Calculated properties

We ran r2SCAN+rVV10 on a titanium diselenide (0001)/zirconium digermanide (001) stack and found that its interface separation energy is 0.793 J m⁻², its minimum atom–atom distance between film and substrate is 2.74 Å and its Φ(film) − Φ(substrate) is 1.10 eV.
We ran r2SCAN+rVV10 on a calcium fluoride (111)/tellurium trioxide (0001) stack, fit 2 and found that its interface separation energy is 0.327 J m⁻², its minimum atom–atom distance between film and substrate is 2.29 Å and its interfacial dipole shift is -0.156 eV.
When calcium(111) on Nb-terminated Nb₂AlC(0001) (211 MAX structure) is calculated with r2SCAN+rVV10, the work of interfacial separation per unit area is 2.20 J m⁻², the work of adhesion (lesser of the work of separation and twice the metal surface energy) is 1.12 J m⁻², the equilibrium wetting angle θeq is 0 ° and the film–substrate separation is 2.86 Å.
We ran r2SCAN+rVV10 on a tantalum disulfide (0001)/Ti₂AlC(0001) stack and found that its interface separation energy is 3.40 J m⁻², its minimum atom–atom distance between film and substrate is 2.34 Å and its Φ(film) − Φ(substrate) is 1.39 eV.
We ran r2SCAN+rVV10 on a platinum(111)/yttrium orthoaluminate (100) stack (remark: this method failed a lab check: work of separation) and found that its interface separation energy is 1.47 J m⁻².
When a Nb₂AlC(0001)/SrHg(111) stack is calculated with r2SCAN+rVV10, the interface separation energy is 2.35 J m⁻², the minimum atom–atom distance between film and substrate is 2.79 Å and the Φ(film) − Φ(substrate) is 1.78 eV.
We ran r2SCAN+rVV10 on a strontium chloride (110)/SiGe(110) stack and found that its interface separation energy is 0.348 J m⁻², its minimum atom–atom distance between film and substrate is 2.26 Å and its interfacial dipole shift is -1.67 eV.
We ran r2SCAN+rVV10 on vanadium(110) on thorium dioxide (111) (fluorite structure) (remark: this method failed a lab check: a work of adhesion's change between two substrates) and found that its work of interfacial separation per unit area is 1.83 J m⁻², its work of adhesion (lesser of the work of separation and twice the metal surface energy) is 1.83 J m⁻² and its equilibrium wetting angle θeq is 112 °.
We ran r2SCAN+rVV10 on R-3m GaGeTe(0001) on R3c Ag3AsSe3(11-20) and found that its interface separation energy is 0.275 J m⁻², its minimum atom–atom distance between film and substrate is 2.84 Å and its interfacial dipole shift is -0.776 eV.
We ran r2SCAN+rVV10 on a strontium pyrotantalate (010)/magnesium oxide (100) stack and found that its interface separation energy is 0.884 J m⁻², its minimum atom–atom distance between film and substrate is 2.12 Å and its interfacial dipole shift is -0.172 eV.
We ran r2SCAN+rVV10 on a barium sulfide (100)/GeAsSe(001) stack and found that its interface separation energy is 0.346 J m⁻², its minimum atom–atom distance between film and substrate is 3.29 Å and its interfacial dipole shift is -0.528 eV.
When a barium fluoride (110)/aluminum antimonide (110) stack is calculated with r2SCAN+rVV10, the interface separation energy is 0.971 J m⁻², the minimum atom–atom distance between film and substrate is 1.78 Å and the interfacial dipole shift is -2.83 eV.